Calculated properties

## H2 adsorbed on Ru(0001) precovered with 0.6 cymene per nm², 1.59 nm² cell, cymene: p-cymene
rev-vdW-DF2 results
nearest-neighbour H_ads–Ru_surf distance: 1.73 Å
internal H-H bond length of the adsorbate: 0.94 Å